{"formula": "tetragonal Zn4PS2Cl", "sg": "I-42m, tetragonal", "xc": "DFT-r2SCAN", "V/N [Å^3/atom]": 20.6}